First-principles data

Compound, Functional, Result, measured
goslarite (ZnSO4·7H2O), r2SCAN+D4, lattice parameter along the a axis 6.674 Å; lattice constant b 11.751 Å; lattice parameter c 11.892 Å, -
rock-salt barium monosulfide, PBE, static dielectric constant κ 15.3, static permittivity = 11.3